DFT results

fluorinated hexagonal (wurtzite) ZnO(10-10) with a surface F density of 11.9 nm⁻², surface Zn atom (bonded to 2 F and O, and to Cl of the adsorbate; 1.4 Å below the adsorbate-free surface's top heavy atom) beside intact adsorbed HfCl4, areal coverage of 0.75 per square nanometer | r²SCAN ΔSCF on r²SCAN+rVV10 geometries (remark: its lab check passed, but had no case like this; the surface is metastable, as it has a lower form; at best metastable, as a reacted form is lower; a bond of the surface opens) | E_B(Zn 2p3/2) − E_B(substrate Zn 2p3/2) 1.23 eV | initial-state contribution to the Zn 2p3/2 core-level shift relative to the substrate peak 0.65 eV | final-state term of ΔE_B(Zn 2p3/2) relative to the substrate peak 0.58 eV